Q: What does GGA-PBEsol give for LiLuCl4 (No. 88)?
A: The V/N is 21.3 Å^3/atom.

Q: What does r²SCAN+rVV10 give for ZnSnSeTe (No. 156)?
A: The V/N is 29.3 Å^3/atom.

Q: What does GGA-PBEsol give for In3GaAs4 (No. 139) (+0.8% biaxial strain in the (001) plane)?
A: The V/N is 22.0 Å^3/atom.

Q: What does r²SCAN give for Y3Ru2In (No. 123) (-1% uniaxial strain along [100])?
A: The V/N is 21.9 Å^3/atom.